Q: What does PBEsol give for monoclinic FeRhS4 in P21/c?
A: The lowest optical phonon at the zone centre (negative if imaginary) is 143.3 cm⁻¹.

Q: What does rVV10 give for SbAsTe3 in C2/m?
A: The lowest optical phonon at the zone centre (negative if imaginary) is 37.15 cm⁻¹.

Task: estimate the PET-OMat-S (machine-learned potential) result for Ti4CuGaN2 in P-6m2.
Answer: lowest optical phonon at the zone centre (negative if imaginary) 81.88 cm⁻¹

Task: estimate the PET-OMat-S+D3(BJ) (machine-learned potential) result for monoclinic ordered SnS0.25Se1.75 in Cm.
Answer: lowest optical phonon at the zone centre (negative if imaginary) 34.70 cm⁻¹

Task: estimate the SevenNet-l3i5 (machine-learned potential) result for AgCuAl3 in P-3m1.
Answer: lowest optical phonon at the zone centre (negative if imaginary) 56.93 cm⁻¹

Task: estimate the PET-OMAD-S (machine-learned potential) result for trigonal Ba2SH2 in P-3m1.
Answer: lowest optical phonon at the zone centre (negative if imaginary) 69.62 cm⁻¹

Q: What does MACE-MPA-0 (machine-learned potential) give for rhombohedral MoNi2Si3 in R3m?
A: The lowest optical phonon at the zone centre (negative if imaginary) is 114.1 cm⁻¹.

Q: What does PET-OMat-S (machine-learned potential) give for tetragonal ZrMnGe in I4/mmm?
A: The lowest optical phonon at the zone centre (negative if imaginary) is 120.0 cm⁻¹.

Task: estimate the SevenNet-0 (machine-learned potential) result for ZrCoC in P-62m.
Answer: lowest optical phonon at the zone centre (negative if imaginary) 90.13 cm⁻¹

Task: estimate the PBEsol result for rhombohedral Ba2AuP in R3m.
Answer: lowest optical phonon at the zone centre (negative if imaginary) 53.66 cm⁻¹

Task: estimate the SevenNet-0 (machine-learned potential) result for tetragonal FePtCu2 in I-4m2.
Answer: lowest optical phonon at the zone centre (negative if imaginary) 114.6 cm⁻¹

Q: What does MEAM (force field) give for rhombohedral Co4Cu in R-3m?
A: The lowest optical phonon at the zone centre (negative if imaginary) is 82.27 cm⁻¹.